DFT results

reaction MoO2I2(g) + 2 N2H4(g) → Mo(s) + 2 H2(g) + 2 N2(g) + 2 H2O(g) + 2 I(g) / ωB97M(2) with measured sublimation enthalpies (remark: the same calculation in ωB97M-V missed its lab check) / enthalpy of reaction at 298 K 0.36 eV
overall reaction RuCl4(g) + 2 CH3OH(g) → Ru(s) + 2 HCHO(g) + 4 HCl(g) / ωB97M-V with measured sublimation enthalpies (remark: this method missed its lab check) / enthalpy of reaction at 298 K -0.99 eV
reaction Rh(C2H4)2Cp(g) + 49/2 H2O2(g) → Rh(s) + 9 CO2(g) + 31 H2O(g) / ωB97M-V with measured sublimation enthalpies (remark: this method missed its lab check) / enthalpy of reaction at 298 K -81.51 eV
reaction IrCp(CO)2(g) + 1/6 (CH3)3CNH2(g) → Ir(s) + CpH(g) + 1/6 CH3CCH(g) + 1/6 HCN(g) + 2 CO(g) / CCSD(T) with measured sublimation enthalpies / enthalpy of reaction at 298 K 1.72 eV